DFT results

Within optB88-vdW, Al$_3$Cu$_2$Ru (P4/mmm, #123) (remark: doubtful) is found to have a DOS near E$_F$ (about ±0.4 eV) of 0.224 states/eV per atom. The neutral point defect W$_{Ir}$ (site 1 of 3) in Ir$_3$Ru$_3$W$_2$ (Pm, #6) (32-atom cell) was studied in HSEsol, where its DOS near E$_F$ (about ±0.4 eV) equals 0.410 states/eV per atom. Within r2SCAN meta-GGA, Pt substituting for Ru (next to 5 Ni, 3 Ru and 6 Si) in RuNiSi (P3m1) (8.33% Pt) is found to have a DOS near E$_F$ (about ±0.4 eV) of 0.560 states/eV per atom. Zn$_7$Cu$_4$La$_3$ (C2/m, #12) was studied in r²SCAN+SOC, where its DOS near E$_F$ (about ±0.4 eV) equals 0.518 states/eV per atom. A neutral As-on-Sc antisite (next to 4 As and 2 Se) in Sc2AsSe (P4/mmm) (32-atom cell) was studied in WC, where its DOS near E$_F$ (about ±0.4 eV) equals 0.430 states/eV per atom. Cu10Sn5Te13I2 (P1) (close pair) was studied in BEEF-vdW (remark: doubtful: the average over energy may be far from the value at the Fermi level itself, and can even change the other way), where its DOS near E$_F$ (about ±0.4 eV) equals 0.331 states/eV per atom. Mn substituting for V (next to 8 V) in V7Ru (Im-3m) (1 in 28) was studied in DFT (PBEsol), where its DOS near E$_F$ (about ±0.4 eV) equals 1.183 states/eV per atom. The neutral point defect Mg$_{Sc}$ in HfSc$_2$Mg (P4/mmm, #123) (48-atom cell) was studied in mBEEF, where its DOS near E$_F$ (about ±0.4 eV) equals 0.936 states/eV per atom.